A recoiling Si atom in SiGe (F-43m) (bonded to 4 Ge, 144-atom cell at 0 K, kicked about 3° off [110], 38° from pointing at a bonded neighbour, on a line that passes 0.2 Å from the Si atom 3.9 Å ahead) was studied in r2SCAN molecular dynamics (remark: not checked against measurements), where its stored defect energy after relaxation (20.6 eV PKA) equals 6.88 eV.